According to LAK on r2SCAN geometries, an In atom (bonded to 5 O and 1 H; to 5 O without the defect; 2.12 Å from the defect) at interstitial H (charge -1; as H on metal; nearest metals In at 1.9 Å, In at 2.1 Å, In at 2.9 Å, In at 3.2 Å and In at 3.7 Å) in amorphous In-Ga-Zn oxide (In:Ga:Zn = 3:1:1) (remark: such values missed their lab check, which had only other elements; a learned potential made the glass; usually not the lowest form at this charge; includes a lasting rearrangement of the glass) has a QCC C_Q for In-115 of 145 MHz.

According to DFT (r2SCAN), an In atom (bonded to 6 O; 3.86 Å from the defect) at an O vacancy holding one H (charge -1; as H on metal; the missing O was bonded to 1 In, 1 Ga and 1 Zn; nearest metals Zn at 2.0 Å, In at 2.1 Å, Ga at 2.2 Å, Ga at 2.6 Å and Ga at 2.9 Å) in amorphous InGaZnO4 (remark: such values missed their lab check, which had only other elements; a learned potential made the glass; it may ionize in a larger cell; metals trap two of the electrons, and in HSE06 such forms are almost never as stable as charge +1) has a QCC C_Q for In-115 of 190 MHz and a quadrupolar asymmetry of 0.45.

According to LAK on r2SCAN geometries, an In atom (bonded to 4 O; to 5 O without the defect; 2.49 Å from the defect) at an O vacancy (charge +2; the missing O was bonded to 1 In and 2 Ga; nearest metals Ga at 2.3 Å, In at 2.5 Å, Ga at 2.6 Å, In at 3.1 Å and In at 3.6 Å) in amorphous In-Ga-Zn-O (In:Ga:Zn = 2:1:1) (remark: such values missed their lab check, which had only other elements; a learned potential made the glass) has a QCC C_Q for In-115 of -163 MHz.

At the DFT (r2SCAN) level, an In atom (bonded to 5 O; 2.69 Å from the defect) at an O vacancy (charge +2; the missing O was bonded to 3 In and 1 Zn; nearest metals In at 2.3 Å, In at 2.7 Å, Zn at 2.7 Å, In at 2.8 Å and In at 3.4 Å) in amorphous In-Ga-Zn oxide (In:Ga:Zn = 5:1:3) (remark: such values missed their lab check, which had only other elements; a learned potential made the glass; includes a lasting rearrangement of the glass) shows a QCC C_Q for In-115 of -112 MHz and a quadrupolar asymmetry of 0.26.

At the LAK on r2SCAN geometries level, an In atom (bonded to 5 O; 2.91 Å from the defect) at interstitial H (charge -1; as a hydroxyl; nearest metals In at 2.6 Å, In at 2.7 Å, In at 2.8 Å, In at 2.9 Å and In at 2.9 Å) in amorphous In2O3 (remark: such values missed their lab check, which had only other elements; a learned potential made the glass; it may ionize in a larger cell; metals trap two of the electrons, and in HSE06 such forms are almost never as stable as charge +1; includes a lasting rearrangement of the glass) shows a QCC C_Q for In-115 of 157 MHz.

According to HSE06 on r2SCAN geometries, an In atom (bonded to 6 O; 3.82 Å from the defect) at an O vacancy holding one H (charge +1; as H on metal; the missing O was bonded to 1 In, 1 Ga and 1 Zn; nearest metals Ga at 2.0 Å, Zn at 2.0 Å, In at 2.2 Å, In at 3.2 Å and In at 3.3 Å) in amorphous In-Ga-Zn-O (In:Ga:Zn = 4:2:3) (remark: such values missed their lab check, which had only other elements; a learned potential made the glass; includes a lasting rearrangement of the glass) has a QCC C_Q for In-115 of 163 MHz.

At the LAK on r2SCAN geometries level, an In atom (bonded to 6 O; 3.32 Å from the defect) at interstitial H (charge -1; as H on metal; nearest metals In at 1.8 Å, Zn at 2.2 Å, Zn at 2.5 Å, Zn at 3.2 Å and In at 3.3 Å) in amorphous In-Ga-Zn-O (In:Ga:Zn = 5:1:6) (remark: such values missed their lab check, which had only other elements; a learned potential made the glass; usually not the lowest form at this charge) shows a QCC C_Q for In-115 of 164 MHz.

At the DFT (r2SCAN) level, an In atom (bonded to 5 O; 2.42 Å from the defect) at an O vacancy (charge +2; the missing O was bonded to 3 In and 1 Zn; nearest metals In at 2.4 Å, In at 2.4 Å, In at 2.4 Å, Zn at 2.9 Å and In at 3.2 Å) in amorphous In-Ga-Zn-O (In:Ga:Zn = 3:1:2) (remark: such values missed their lab check, which had only other elements; a learned potential made the glass) shows a QCC C_Q for In-115 of 253 MHz and a quadrupolar asymmetry of 0.68.